{"formula": "Ag1 Cl6 Na2 Sc1", "sg": "R-3", "xc": "BEEF-vdW", "average electron effective mass [m_e]": 1.49}
{"formula": "Au5 Ba2 S6 Y1", "sg": "C2/m", "xc": "optB88-vdW", "average electron effective mass [m_e]": 0.42}